Within r²SCAN+rVV10, thortveitite-type Mg₂As₂O₇ (uniaxial strain ε = +2% along [010]) is found to have an onset of strong absorption (10 per μm) of 5.461 eV, a reflectance at 589 nm of 7.843 %, a refractive index at 589 nm of 1.778, an extinction coefficient at 589 nm of 0.000, a refractive index at 193 nm of 2.015 and an extinction coefficient at 193 nm of 0.407.
Within HSE06, hexagonal WSi2 [P6222] (+1% uniaxial strain along [0001]) is found to have an onset of strong absorption (10 per μm) of 1.499 eV, a reflectance at 589 nm of 51.77 %, a refractive index at 589 nm of 5.813, an extinction coefficient at 589 nm of 1.340, a refractive index at 193 nm of 2.682 and an extinction coefficient at 193 nm of 3.715. In experiments on unstrained WSi2 (C11b, I4/mmm), the refractive index is 3.793 (single crystal, at 400 nm, in the basal plane, reflectivity and ellipsometry).
Within DD-RSH-CAM, tetragonal PICl₆ [P-42₁m, no. 113] (at 2 GPa) is found to have an onset of strong absorption (10 per μm) of 5.152 eV, a reflectance at 589 nm of 9.659 %, a refractive index at 589 nm of 1.902, an extinction coefficient at 589 nm of 0.000, a refractive index at 193 nm of 2.977 and an extinction coefficient at 193 nm of 0.329.
trigonal BaPb₂Te₃ [P-3m1, no. 164] was studied in evGW0@PBEsol, where its onset of strong absorption (10 per μm) equals 2.291 eV, its reflectance at 589 nm equals 40.66 %, its refractive index at 589 nm equals 4.517, its extinction coefficient at 589 nm equals 0.115, its refractive index at 193 nm equals 0.994 and its extinction coefficient at 193 nm equals 1.163.
tetragonal NaF₅ [I4₁/amd, no. 141] (at 10 GPa) was studied in GW (G0W0@r²SCAN), where its onset of strong absorption (10 per μm) equals 2.101 eV, its reflectance at 589 nm equals 55.61 %, its refractive index at 589 nm equals 6.829, its extinction coefficient at 589 nm equals 0.488, its refractive index at 193 nm equals 0.208 and its extinction coefficient at 193 nm equals 0.724.
Within BLYP, orthorhombic ordered MgS₀.₂₅Se₀.₅Te₀.₂₅ [Ama2, no. 40] is found to have an onset of strong absorption (10 per μm) of 3.747 eV, a reflectance at 589 nm of 17.72 %, a refractive index at 589 nm of 2.453, an extinction coefficient at 589 nm of 0.031, a refractive index at 193 nm of 1.986 and an extinction coefficient at 193 nm of 1.736.
Within PBEsol, Mg2InSbO6 [R3] (-1% uniaxial strain along [0001]) is found to have an onset of strong absorption (10 per μm) of 3.463 eV, a reflectance at 589 nm of 13.36 %, a refractive index at 589 nm of 2.152, an extinction coefficient at 589 nm of 0.000, a refractive index at 193 nm of 2.015 and an extinction coefficient at 193 nm of 0.707.
Within HSE06, orthorhombic SnO [Pca2₁, no. 29] (uniaxial strain ε = -1.5% along [100]) is found to have an onset of strong absorption (10 per μm) of 3.286 eV, a reflectance at 589 nm of 20.92 %, a refractive index at 589 nm of 2.686, an extinction coefficient at 589 nm of 0.000, a refractive index at 193 nm of 1.632 and an extinction coefficient at 193 nm of 1.421. When unstrained SnO (P4/nmm) is measured, the refractive index is 2.78 (at 589 nm).
orthorhombic H₄PdO₂I₂ [Pmna, no. 53] (at 2.5 GPa) was studied in HSE06, where its onset of strong absorption (10 per μm) equals 1.955 eV, its reflectance at 589 nm equals 30.24 %, its refractive index at 589 nm equals 3.130, its extinction coefficient at 589 nm equals 0.944, its refractive index at 193 nm equals 2.208 and its extinction coefficient at 193 nm equals 0.290.
Within HSE06, tetragonal Ba₅Bi₂OSe [P4/mmm, no. 123] is found to have an onset of strong absorption (10 per μm) of 1.908 eV, a reflectance at 589 nm of 29.56 %, a refractive index at 589 nm of 3.212, an extinction coefficient at 589 nm of 0.706, a refractive index at 193 nm of 1.424 and an extinction coefficient at 193 nm of 1.364.
Ca4HfPtO8 [P2/m] (-1.5% biaxial strain in the (010) plane) was studied in PBEsol, where its onset of strong absorption (10 per μm) equals 3.388 eV, its reflectance at 589 nm equals 16.74 %, its refractive index at 589 nm equals 2.385, its extinction coefficient at 589 nm equals 0.021, its refractive index at 193 nm equals 2.209 and its extinction coefficient at 193 nm equals 1.095.
Within PBEsol, rhombohedral Mg₂LaTaO₆ [R-3, no. 148] (at 7.5 GPa) is found to have an onset of strong absorption (10 per μm) of 4.547 eV, a reflectance at 589 nm of 14.17 %, a refractive index at 589 nm of 2.208, an extinction coefficient at 589 nm of 0.000, a refractive index at 193 nm of 2.219 and an extinction coefficient at 193 nm of 1.222.